Computed values

manganese cobalt tin oxide (MnCoSn<sub>2</sub>O<sub>6</sub>) in R3, (0001) biaxial strain, ε = +3% by DFT (PBEsol) (remark: not the ground state; doubtful) => DOS near E<sub>F</sub> (about ±0.2 eV) 0.339 states/eV per atom, spin polarization near the Fermi level -67.55 %
NiAs-type TiS, [0001] axis strained uniaxially by -0.5% by DFT-LDA => DOS near E<sub>F</sub> (about ±0.2 eV) 0.589 states/eV per atom, average band velocity magnitude at E<sub>F</sub> 2.902 10⁵ m/s, energy difference ΔE with respect to the unstrained lattice 0.345 meV per atom, uniaxial normal stress (compression negative) -1.338 GPa
Y-Ag-Ga compound Y<sub>2</sub>AgGa in P4/mmm, at a pressure of 6 GPa by PW91 => DOS near E<sub>F</sub> (about ±0.2 eV) 0.636 states/eV per atom
calcium zinc antimonide (CaZn<sub>2</sub>Sb<sub>2</sub>) in P-3m1, at a pressure of 0.5 GPa by DFT (PBEsol) => DOS near E<sub>F</sub> (about ±0.2 eV) 0.049 states/eV per atom
Ti4CN3 in C2/m, -0.8% uniaxial strain along [100] by LAK => DOS near E<sub>F</sub> (about ±0.2 eV) 0.352 states/eV per atom
Pd<sub>2</sub>Ni<sub>2</sub>GeSi<sub>3</sub> in Pm by AM05 => DOS near E<sub>F</sub> (about ±0.2 eV) 0.287 states/eV per atom
Pb5C4Ge in Imm2 by DFT (PBEsol) => DOS near E<sub>F</sub> (about ±0.2 eV) 0.108 states/eV per atom
Ag-Cu-Sn compound AgCu<sub>2</sub>Sn in Pm, [001] axis strained uniaxially by +2.4% by DFT (PBE) => DOS near E<sub>F</sub> (about ±0.2 eV) 0.252 states/eV per atom, uniaxial normal stress (compression negative) 1.028 GPa
tantalum lead sulfide (TaPbS<sub>2</sub>) in P6<sub>3</sub>/mmc by RPBE => DOS near E<sub>F</sub> (about ±0.2 eV) 0.326 states/eV per atom
silver lead arsenide (AgPbAs) in P4<sub>2</sub>/mmc by DFT (PBEsol) => DOS near E<sub>F</sub> (about ±0.2 eV) 0.262 states/eV per atom
Re<sub>2</sub>S<sub>3</sub>Se in P3m1, at a pressure of 1.5 GPa by r2SCAN+rVV10 => DOS near E<sub>F</sub> (about ±0.2 eV) 0.866 states/eV per atom
Sr<sub>2</sub>ScMnO<sub>5</sub>F in Pmmm, in the Sr<sub>2</sub>GaMnO<sub>5</sub>F lattice by DFT (PBEsol) (remark: doubtful) => DOS near E<sub>F</sub> (about ±0.2 eV) 0.090 states/eV per atom, spin polarization near the Fermi level 97.23 %
tantalum tungsten sulfide (TaWS<sub>4</sub>) in P-6m2 by DFT-LDA => DOS near E<sub>F</sub> (about ±0.2 eV) 0.388 states/eV per atom
dhcp Al, (0001) biaxial strain, ε = +1% by revPBE => DOS near E<sub>F</sub> (about ±0.2 eV) 0.417 states/eV per atom, average band velocity magnitude at E<sub>F</sub> 12.89 10⁵ m/s
RuFe3Sn4 in R3 by DFT-LDA => DOS near E<sub>F</sub> (about ±0.2 eV) 0.936 states/eV per atom, spin polarization near the Fermi level -71.24 %, largest local magnetic moment (spin contribution) 1.421 Bohr magnetons
iron chromium selenide (FeCr<sub>2</sub>Se<sub>4</sub>) in C2/m, (010) biaxial strain, ε = +3% by DFT (PBE) => DOS near E<sub>F</sub> (about ±0.2 eV) 0.947 states/eV per atom
tantalum phosphide (TaP) in P-6m2 by DFT-LDA => DOS near E<sub>F</sub> (about ±0.2 eV) 0.151 states/eV per atom, average band velocity magnitude at E<sub>F</sub> 4.042 10⁵ m/s
1T'-TaTe2 in C2/m, -4.5% uniaxial strain along [100], other dimensions held by PBE+D3(BJ) => DOS near E<sub>F</sub> (about ±0.2 eV) 0.342 states/eV per atom, uniaxial normal stress (compression negative) -4.734 GPa
fcc Fe in Fm-3m by DFT-LDA (remark: not the ground state) => DOS near E<sub>F</sub> (about ±0.2 eV) 1.819 states/eV per atom, average band velocity magnitude at E<sub>F</sub> 3.460 10⁵ m/s, largest local magnetic moment (spin contribution) 0.001 Bohr magnetons [experimental value: ordered moment = 0.7 μB (γ (fcc), for Fe, approximate, metastable γ-Fe at low temperature)]
Pb2HgSn2Te5 in P4mm, +2% biaxial strain in the (001) plane, other dimensions held by DFT (PBEsol) (remark: doubtful: the k-mesh, or the interpolation on it, may be too coarse) => DOS near E<sub>F</sub> (about ±0.2 eV) 0.333 states/eV per atom, energy difference ΔE with respect to the unstrained lattice 8.532 meV per atom, average of the two in-plane principal stresses (tension taken as positive) 2.131 GPa
β-NiZn in Pm-3m by DFT (PBEsol) => DOS near E<sub>F</sub> (about ±0.2 eV) 0.576 states/eV per atom, average band velocity magnitude at E<sub>F</sub> 4.538 10⁵ m/s, c<sub>12</sub> 178.3 GPa, c<sub>44</sub> 124.1 GPa
Co<sub>6</sub>ZnGeC<sub>2</sub> in P4/mmm, (001) biaxial strain, ε = -0.8% by DFT (r2SCAN) => DOS near E<sub>F</sub> (about ±0.2 eV) 0.598 states/eV per atom, energy difference ΔE with respect to the unstrained lattice 1.982 meV per atom, average of the two in-plane principal stresses (tension taken as positive) -3.893 GPa
titanium molybdenum carbide (Ti<sub>2</sub>Mo<sub>2</sub>C<sub>3</sub>) in R3m, (0001) biaxial strain, ε = +2% by DFT (r2SCAN) => DOS near E<sub>F</sub> (about ±0.2 eV) 0.562 states/eV per atom, energy difference ΔE with respect to the unstrained lattice 14.80 meV per atom, average of the two in-plane principal stresses (tension taken as positive) 10.18 GPa
fcc Ti by DFT (PBEsol) => DOS near E<sub>F</sub> (about ±0.2 eV) 1.662 states/eV per atom, average band velocity magnitude at E<sub>F</sub> 3.534 10⁵ m/s, G<sub>H</sub> 36.85 GPa, Young's modulus (Voigt–Reuss–Hill average) 99.83 GPa, c<sub>11</sub> 138.9 GPa, c<sub>12</sub> 102.2 GPa [experimental value: Ti (hcp, P63/mmc): Young's modulus = 116 GPa (293 K); Ti (α (hcp), P63/mmc): shear modulus = 44 GPa (293 K)]